Calculated properties

Within r²SCAN, YAg(CO3)2 (C2/c) is found to have an E_above_hull of 9 meV/atom, a cohesive energy Ec of 5.87 eV per atom and a mass per unit volume of 4.28 g/cm3.
Within r²SCAN, Cd2ZnS3 (Imm2) is found to have a first moment of the normalized cadmium partial phonon density of states of 100 cm⁻¹, a first moment of the normalized zinc partial phonon density of states of 143 cm⁻¹ and a first moment of the normalized sulfur partial phonon density of states of 256 cm⁻¹.
CsVMo2O8 (P-3m1) was studied in r2SCAN+U, where its formation energy per atom equals -2.18 eV per atom.
Within r2SCAN+U and HSE06, MnNbMoO6 (P42nm) is found to have a highest LO frequency of the IR-active modes of 825 cm⁻¹.
Within r²SCAN, wurtzite-stannite copper zinc silicon sulfide is found to have an RMS atomic displacement (Si, a axis, 298 K) of 0.081 angstrom, a square root of the b-axis mean-square displacement of Si at 298 K of 0.081 angstrom, a root-mean-square displacement of silicon along the c axis at 298 K of 0.078 angstrom, an RMS atomic displacement (S, a axis, 298 K) of 0.089 angstrom, a square root of the b-axis mean-square displacement of S at 298 K of 0.087 angstrom and a root-mean-square displacement of sulfur along the c axis at 298 K of 0.084 angstrom.
SrSnSi3O9 (P-6c2) (T = 300 K) was studied in r²SCAN, where its intragrain lattice thermal conductivity along a for a grain size of 100 nm equals 2.2 W/(m K), its b-axis κph within one 100 nm crystallite equals 2.2 W/(m K) and its c-axis lattice thermal conductivity of a single 100 nm grain equals 3.4 W/(m K).
Within r2SCAN+rVV10, rhombohedral yttrium oxychloride (T = 600 K) is found to have a frequency below which phonons contribute 50% of κL in 100 nm grains of 95 cm⁻¹ and a frequency below which phonons contribute 90% of κL in 100 nm grains of 174 cm⁻¹.
Ni2In-type strontium hydride was studied in r2SCAN + spin-orbit coupling, where its undoped conductivity σ along lattice vector a divided by scattering time τ at 900 K equals 0.00012 ×10¹⁸ per Ω m s and its intrinsic c-axis conductivity normalised by the relaxation time τ at 900 K equals 6.5e-05 ×10¹⁸ per Ω m s.